amorphous In-Ga-Zn oxide (In:Ga:Zn = 1:2:1), Ga atom (bonded to 5 O at 1.81 to 2.07 Å), defect-free, quenched sample 7 / HSE06 on r2SCAN geometries (remark: such values missed their lab check; a learned potential made the glass) / ⁷¹Ga quadrupolar coupling constant C_Q 19.5 MHz
amorphous phase of In-Ga-Zn-O with 2:3:1 cation stoichiometry, Ga atom (bonded to 5 O at 1.84 to 2.29 Å) (the higher in coupling of 2 such), no defects, quench #7 / HSE06 on r2SCAN geometries (remark: such values missed their lab check; a learned potential made the glass) / ⁷¹Ga quadrupolar coupling constant C_Q 18.9 MHz